crystal  space group  case  theory  remark  result  experiment
fluorite CdF2  Fm-3m  (111) surface, 6.2 Å film  rVV10  doubtful: it includes the strain energy of another functional's geometry  surface energy 0.50 J/m2  -
Sb2Te3  Pnma  two-dimensional (2D) nanosheet, 1L  PBE+D3(BJ)  -  mean distance to the nearest neighbour 2.920 Å; height between the outermost atoms 6.586 Å; lattice constant a 4.234 Å; lattice constant b 10.35 Å  -
HfZr2N3  I4/mmm  -  r2SCAN  -  lattice constant a 3.224 Å; lattice constant c 13.72 Å  -
SnGeO4  Cmmm  (010) surface, 6.6 Å thick film  LAK  doubtful: it includes the strain energy of another functional's geometry  surface energy 1.18 J/m2  -
HfSSe  C2/m  two-dimensional (2D) nanosheet, 1L  r²SCAN+rVV10  doubtful: the k-points may have missed a band edge, or a crossing of bands  electron affinity 4.98 eV  -
defect stannite ZnGa2S4  -  (101) surface, 9.3 Å thick film  MACE-MPA-0 (machine-learned potential)  -  surface energy 0.45 J/m2  -
CdZnCl4  C2/m  two-dimensional (2D) nanosheet, 2 ML  HSE06@PBE  -  ionization energy 8.78 eV  -
AlGa  P4/mmm  -  rSCAN  -  density of states within about 0.4 eV of the Fermi level 0.350 states/eV per atom  -
Ga4Se3S  P3m1  neutral vacancy on the Ga sublattice (site 3 of 4), 32-atom supercell, elemental reference states  PBE+D3(BJ)  -  defect formation energy 2.70 eV  -
N-melilite (Y2Si3N4O3)  -  (100) surface, 7.6 Å thick film  WC  -  electron affinity 2.92 eV  -
PdPt3S4  Fmmm  neutral Pd on the Pt site (site 2 of 2), 24-atom host supercell  LDA  -  theoretical gap between filled and empty levels 0.000 eV  -
Cd4S2SeTe  Cm  (010) surface, 8.6 Å thick film  r2SCAN  -  electron affinity 4.00 eV  -
P-AuBr  -  two-dimensional (2D) nanosheet, 3 ML  SCAN  -  electron affinity 3.70 eV  -
Sn2GeSi  R3m  (11-20) surface, 6.4 Å slab, dangling bonds saturated with H  MACE-MPA-0 (machine-learned potential)  -  surface energy relative to the bulk and H2 molecules 0.150 J/m²  -
NaLiNb2O6  R3  Ti atom occupying a Nb lattice site (site 2 of 2), substituted fraction x = 1/8  PBE  doubtful  net spin moment of the cell 0.361 μB; largest spin moment on one atom 0.035 μB  -
InGaTe2  R-3m  (11-20) surface, 8.4 Å thick film  PBE  doubtful: it includes the strain energy of another functional's geometry  surface energy 0.10 J/m2  -
Ge4Si  C2/m  (100) surface, 17.1 Å slab, dangling bonds saturated with H  PBE  doubtful: the cell's symmetry or starting geometry may have kept it from a lower structure  electron affinity 3.61 eV  -
CuAlCr4S8  F-43m  neutral C interstitial, 28-atom supercell, elemental reference states  PBE  -  defect formation energy 3.46 eV  -
α-Ga2O3  R-3c  (0001) surface, 6.7 Å thick film  PBEsol  -  electron affinity 4.09 eV  Ga2O3 (C2/m): electron affinity = 4 eV
L12 ScPt3  Pm-3m  -  PBE  -  lattice constant a 4.001 Å  a = 3.958 Å (ordered Cu3Au type)
IrNiCuAl3  P4mm  (110) surface, 4.2 Å thick film  r2SCAN  doubtful: it includes the strain energy of another functional's geometry  surface energy 1.75 J/m2  -
3R-MoTe2  -  two-dimensional (2D) nanosheet, 3 ML  LDA  doubtful  ionization energy 4.91 eV  MoTe2 (P63/mmc): ionisation energy = 4.9 eV ((0001) face, photoemission)
zinc-blende SiGe  -  -  PBE  -  lattice constant a 5.597 Å; density 3.816 g/cm³; mean distance to the nearest neighbour 2.423 Å; mean distance from Si to its 4 nearest neighbours 2.423 Å  -
V2FePd  P4/mmm  neutral V-on-Fe antisite, 32-atom cell  TPSS  -  density of states within about 0.4 eV of the Fermi level 1.122 states/eV per atom  -